## EuIrIn4 (space group Cmcm)
r2SCAN meta-GGA results
logarithmic derivative of the magnetic moment with respect to volume: 0.03
B: 68.2 GPa

## Ca₂VPt₃Si₄ (space group #115)
r2SCAN meta-GGA results
logarithmic derivative of the magnetic moment with respect to volume: 1.10
B: 127 GPa

## Nb₂CoRh₅ (space group #38)
r2SCAN meta-GGA results
logarithmic derivative of the magnetic moment with respect to volume: 1.46
B: 254 GPa

## FeRh₅Zn₄ (space group #123)
r2SCAN meta-GGA results
logarithmic derivative of the magnetic moment with respect to volume: 0.37
B: 199 GPa

## Cu₃SbF₁₂ (space group #229)
r2SCAN meta-GGA results
logarithmic derivative of the magnetic moment with respect to volume: 0.06
B: 91.7 GPa

## TaMnSi (space group #38)
r2SCAN meta-GGA results
logarithmic derivative of the magnetic moment with respect to volume: 2.38
B: 170 GPa

## EuCu₂Sb₂ (space group #129)
r2SCAN meta-GGA results
logarithmic derivative of the magnetic moment with respect to volume: 0.02
B: 71.7 GPa

## CaCoAuP (space group #129)
r2SCAN meta-GGA results
logarithmic derivative of the magnetic moment with respect to volume: 1.11
B: 83.2 GPa

## LaCoGe2 (space group Cmcm)
r2SCAN meta-GGA results
logarithmic derivative of the magnetic moment with respect to volume: 3.17
B: 92.8 GPa

## Ti₂Co₂RhIrAl₂ (space group #115)
r2SCAN meta-GGA results
logarithmic derivative of the magnetic moment with respect to volume: 1.27
B: 199 GPa

## ZrCoRuAl (space group F-43m)
r2SCAN meta-GGA results
logarithmic derivative of the magnetic moment with respect to volume: 28.0
B: 164 GPa

## MnRu₂Ir₅ (space group #139)
r2SCAN meta-GGA results
logarithmic derivative of the magnetic moment with respect to volume: 1.39
B: 316 GPa